Computed values

SrCa11 [P4/mmm, #123] by r2SCAN => average QTAIM atomic volume of Sr 32.1 Å³, average QTAIM atomic volume of Ca 45.3 Å³
Fe2(TeO3)3 [Pnma] by r²SCAN+U => average QTAIM atomic volume of Fe 8.0 Å³, average QTAIM atomic volume of Te 16.3 Å³, average QTAIM atomic volume of O 13.4 Å³